First-principles data

Compound; Space group; Theory; Remark; Result
SrHF (strontium hydride fluoride); F-43m; PBEsol; -; "lowest Γ-point phonon frequency excluding acoustic modes (imaginary reported as negative) 218.4 cm^-1; mean high-frequency relative permittivity 2.823; zero-frequency electronic refractive index (directional average) 1.680; extraordinary minus ordinary refractive index 0.000"
ZnPtF6; R-3m; PBEsol; -; E_f -1.61 eV per atom
RbCrV2O7; P2/c; r²SCAN; -; magnetic moment 0.27 Bohr magnetons per atom
KCaI3; P4/mbm; PET-MAD-S 1.6 (machine-learned potential); -; E_f -1.92 eV per atom
ordered Zr0.5Ti0.5C; P4/mmm; PBEsol; doubtful: it includes the strain energy of another functional's geometry; E_f -0.82 eV per atom
Ru5Ni; P-6m2; PET-OMat-S (machine-learned potential); -; mean atomic volume 13.4 Å³ per atom
Pt4VSi3; Pm; revTPSS; -; "average DOS within approximately ±0.2 eV of the Fermi level 0.490 states/eV per atom; degree of spin polarisation around E_F 14.55 %; largest local magnetic moment (spin contribution) 1.589 μB"
TiSi3C4; P-4m2; MACE-MPA-0 (machine-learned potential); -; "VRH shear modulus G 90.44 GPa; Hill Young's modulus E_H 232.6 GPa; C11 352.3 GPa; C12 33.77 GPa; C13 143.1 GPa; C33 291.3 GPa"